When bis(acetylacetonato)dioxomolybdenum adsorbed on a full inhibitor layer of acetic acid (bound by AcOH → C2H3O2* + ½ H2; 7.4 per nm²), less one molecule per cell, on W (110), bare (1.48 nm² supercell, gas pressure 10 Pa) is calculated with transition-state theory on optB88-vdW//r2SCAN+rVV10 (remark: not checked against measurements; with estimated vibrations), the base-10 logarithm of the equilibrium fractional coverage of the intact adsorbate at 250 °C, without reactions is -6.5.
When the reaction Rh(acac)3 → Rh(acac)2* + acac* (Rh(acac)3 = tris(acetylacetonato)rhodium) at a full inhibitor layer of aniline (bound by aniline → C6H6N* + ½ H2; 1.9 per nm²) on Ru (0001), bare (simulation cell cross-section 1.57 nm²) is calculated with rev-vdW-DF2//r2SCAN+rVV10 (remark: not checked against measurements), the apparent barrier (transition state vs. separated reactants) is 1.55 eV, the barrier height measured from the adsorbed state is 2.37 eV, the TS energy on the inhibited surface relative to that on the uninhibited surface, each at its best site is 4.17 eV and the reaction energy with the products still adsorbed, referenced to the separated reactants is 0.10 eV.
When the reaction N-H* + Hf(OtBu)4 → N-Hf(OtBu)3* + tBuOH (Hf(OtBu)4 = tetrakis(tert-butoxo)hafnium) on NH2/OH/NH-terminated amorphous Si2N2O (1.7, 3.4 and 3.4 groups/nm², respectively) (simulation cell cross-section 1.18 nm²) is calculated with HSE06-D3(BJ)//r2SCAN+rVV10 (remark: not checked against measurements; its edge-sharing tetrahedra may be unusually reactive; one patch of a glass that a learned potential made; the slab has a lower form), the reaction energy with the products still adsorbed, referenced to the separated reactants is -1.08 eV, the energy of the separated products relative to the separated reactants is -0.23 eV, the ΔE, separated reactants → separated products, annealed surface is -0.42 eV and the by-product desorption energy is 0.85 eV.
We ran r2SCAN+rVV10 on the reaction O-H* + Ru(EtCp)2 → O-Ru(EtCp)* + EtCpH (Ru(EtCp)2 = bis(ethylcyclopentadienyl)ruthenium) on OH-terminated disordered RuO2 layer on Ru(0001) at 3.8 OH/nm², modelling native ruthenium oxide (simulation cell cross-section 1.57 nm²) (remark: one patch of a glass that a learned potential made) and found that its final-state (FS) bond length of the new Ru–O bond is 1.85 angstrom.
When the reaction MoH(C5H5)2* + H2 → MoH2(C5H5)2* + H* (with that H on an atom that held the fragment, and then MoC10H12 leaves to the gas) on amorphous SiO2 (4.1 OH per nm²) after chemisorption of molybdenocene dihydride (MoCp2H2) as O-MoH(C5H5)2* at O-H* sites with release of H2 (simulation cell cross-section 1.45 nm²) is calculated with rev-vdW-DF2//r2SCAN+rVV10 (remark: not checked against measurements; one patch of a glass that a learned potential made; the precursor's own reaction is doubtful; the slab has a lower form), the reaction energy with the products still adsorbed, referenced to the separated reactants is -0.24 eV, the energy of the separated products relative to the separated reactants is 0.86 eV and the by-product desorption energy is 1.10 eV.
When the reaction Ru(EtCp)2 → C14H17Ru* + H* (by C-H scission; Ru(EtCp)2 = bis(ethylcyclopentadienyl)ruthenium) at a full inhibitor layer of p-toluidine (bound by toluidine → C7H8N* + ½ H2; 4.0 per nm²) on Cu (111), bare (simulation cell cross-section 1.48 nm²) is calculated with r2SCAN+rVV10, the Bader partial charge on the reacting Cu atom in the transition-state structure is 0.17 e, the Bader partial charge on the reacting C atom in the transition-state structure is -0.18 e and the Bader partial charge on the reacting H atom in the transition-state structure is -0.14 e.
We ran transition-state theory on HSE06-D3(BJ)//r2SCAN+rVV10 on the reaction Mo(NtBu)2(NMe2)* + H2 → MoH(NtBu)(NHtBu)(NMe2)* (with further changes of bonds) on amorphous TiO2 substrate (OH density 4.1/nm²) after the Mo(NtBu)2(NMe2)2 precursor chemisorbs on O-H* and loses one amido ligand as dimethylamine to leave O-Mo(NtBu)2(NMe2)* (1.46 nm² supercell, gas pressure 10 Pa) (remark: not checked against measurements; one patch of a glass that a learned potential made; other bonds change too; the precursor's own reaction is doubtful; the product can fall back, so it assumes a further step that takes 1 s; with estimated vibrations) and found that its log10 of the net rate per site in s⁻¹ at 150 °C, ignoring competing reactions is -1.7, its log10 of the net rate per site in s⁻¹ at 250 °C, ignoring competing reactions is -1.4, its log10 of the net rate per site in s⁻¹ at 350 °C, ignoring competing reactions is -2.9 and its log10 of the net rate per site in s⁻¹ at 450 °C, ignoring competing reactions is -4.1.
We ran transition-state theory on HSE06-D3(BJ)//r2SCAN+rVV10 on the reaction Ru(cymene)(chd) → Ru(cymene)* + chd (Ru(cymene)(chd) = (1,3-cyclohexadiene)(p-cymene)ruthenium) on wz-CoO(0001) with 5.7 bridging OH nm⁻², as a model of the native oxide on cobalt (1.40 nm² supercell, gas pressure 10 Pa) (remark: r2SCAN+rVV10 missed its lab check on sticking probabilities; a higher saddle may lie on the way; a lower path may exist; the saddle covers only part of the step; with estimated vibrations) and found that its log10 of the net rate per site in s⁻¹ at 150 °C, ignoring competing reactions is -13.6, its log10 of the net rate per site in s⁻¹ at 250 °C, ignoring competing reactions is -11.2, its log10 of the net rate per site in s⁻¹ at 350 °C, ignoring competing reactions is -9.5 and its log10 of the net rate per site in s⁻¹ at 450 °C, ignoring competing reactions is -8.3.
When the reaction Mo(MeCp)(CO)2(NO) → Mo(CO)2(NO)* + MeCp* (Mo(MeCp)(CO)2(NO) = dicarbonyl(methylcyclopentadienyl)(nitrosyl)molybdenum) on amorphous Ta2O5 with 4.7 OH/nm² (simulation cell cross-section 1.27 nm²) is calculated with ωB97M-V//r2SCAN+rVV10 (remark: r2SCAN+rVV10 missed its lab check on barriers; one patch of a glass that a learned potential made; the saddle may be that of another motion; the slab has a lower form), the barrier height measured from the adsorbed state is 2.24 eV and the apparent barrier (transition state vs. separated reactants) is 0.76 eV.
When the reaction MoO2Br* + H2 → MoHO2* + HBr on Cu2O(100) (5.6 bridging OH/nm², a model of copper's native oxide) after O-H* + MoO2Br2 → O-MoO2Br* + HBr, with its product in place (1.43 nm² supercell, gas pressure 10 Pa) is calculated with transition-state theory on r2SCAN+rVV10 (remark: not checked against measurements), the Ea(from adsorbed state, 250 °C) in the Arrhenius rate law is 1.37 eV, the log10 of the prefactor of the reaction from the adsorbed state in s⁻¹ at 250 °C is 10.0, the log10 of the rate constant from the adsorbed state in s⁻¹ at 250 °C is -3.1, the log10 of the reverse rate constant in s⁻¹ at 250 °C is 10.1, the Arrhenius desorption energy E_des of the gaseous product, T = 250 °C is 0.31 eV and the log10 of the pre-exponential factor for product desorption in s⁻¹ at 250 °C is 14.5.
When HfCl4 adsorbed on a full inhibitor layer of (dimethylamino)trimethylsilane (bound by SiMe3(NMe2) → SiC5H14N* + ½ H2; 1.9 per nm²), less one molecule per cell, on Ir (111), bare (simulation cell cross-section 1.59 nm²) is calculated with rev-vdW-DF2//r2SCAN+rVV10 (remark: not checked against measurements), the adsorption energy of the intact molecule, negative when bound is -2.10 eV.
When the reaction Ru(EtCp)* + H2 → RuH(EtCp)* + H* (with that H on an atom that held the fragment) on a-HfO2 (6.7 OH/nm²) bearing O-Ru(EtCp)* formed by O-H* + Ru(EtCp)(dmpd) → O-Ru(EtCp)* + Hdmpd (simulation cell cross-section 1.19 nm²) is calculated with r2SCAN+rVV10 (remark: not checked against measurements; one patch of a glass that a learned potential made; the reference surface relaxed to a lower form), the energy change from isolated reactants to adsorbed products, surface annealed is 0.37 eV.
We ran transition-state theory on optB88-vdW//r2SCAN+rVV10 on the reaction Ru(dmbd)(CO)3 → Ru(dmbd)(CO)2* + CO (Ru(dmbd)(CO)3 = tricarbonyl(2,3-dimethylbutadiene)ruthenium) on amorphous Si3N4 with F and NH surface densities of 4.3 and 4.3 nm⁻², respectively (1.16 nm² supercell, gas pressure 10 Pa) (remark: r2SCAN+rVV10 missed its lab check on sticking probabilities; a higher saddle may lie on the way; an unconfirmed saddle; an upper limit; its edge-sharing tetrahedra may be unusually reactive; one patch of a glass that a learned potential made; the slab has a lower form) and found that its log10 of the net rate per site in s⁻¹ at 150 °C, ignoring competing reactions is -10.4, its log10 of the net rate per site in s⁻¹ at 250 °C, ignoring competing reactions is -8.5, its log10 of the net rate per site in s⁻¹ at 350 °C, ignoring competing reactions is -7.3 and its log10 of the net rate per site in s⁻¹ at 450 °C, ignoring competing reactions is -6.3.
We ran transition-state theory on rev-vdW-DF2//r2SCAN+rVV10 on the reaction O-H* + Ru(EtCp)2 → O-Ru(EtCp)* + EtCpH (Ru(EtCp)2 = bis(ethylcyclopentadienyl)ruthenium) at a full inhibitor layer of aniline (bound by aniline + OH* → C6H6N* + H2O; 4.3 per nm²) on amorphous InGaZnO4 with 6.9 OH per nm² (1.16 nm² cell, gas at 10 Pa) (remark: not checked against measurements; a higher saddle may lie on the way; one patch of a glass that a learned potential made; the slab has a lower form; with estimated vibrations) and found that its Ea(from adsorbed state, 250 °C) in the Arrhenius rate law is 3.90 eV, its log10 of the rate constant from the adsorbed state in s⁻¹ at 250 °C is -24.9, its log10 of the reverse rate constant in s⁻¹ at 250 °C is 13.0 and its log10 of the reactive uptake coefficient at 250 °C is -37.7.
We ran transition-state theory on optB88-vdW//r2SCAN+rVV10 on the reaction Ru(EtCp)(NC4H4) → Ru(NC4H4)* + EtCp* (Ru(EtCp)(NC4H4) = (ethylcyclopentadienyl)(pyrrolyl)ruthenium) on pristine cubic TaN(100), distorted (1.54 nm² supercell, gas pressure 10 Pa) (remark: r2SCAN+rVV10 missed its lab check on sticking probabilities; a higher saddle may lie on the way; a structure isn't fully relaxed; crowded by its periodic images; its electronic state is in doubt; the adsorbed molecule has a nearly broken bond; the ideal slab's distortion is peculiar to this cell; with estimated vibrations) and found that its log10 of the rate constant from the adsorbed state in s⁻¹ at 250 °C is 0.4.
We ran transition-state theory on rev-vdW-DF2//r2SCAN+rVV10 on the reaction [C4H9O3P]H* + MoCl5 → [C4H9O3P]MoCl4* + HCl at a full inhibitor layer of butylphosphonic acid (bound by BuPO3H2 → PC4H10O3* + ½ H2; 5.4 per nm²), less one molecule per cell, on Co (0001), bare (1.47 nm² supercell, gas pressure 10 Pa) (remark: not checked against measurements; an upper limit; each molecule is taken to wait as the bound ion; from a constrained structure, not a true saddle; the top may be a constrained point on the way into the layer; with estimated vibrations) and found that its log10 of the reactive uptake coefficient at 400 °C is -8.8.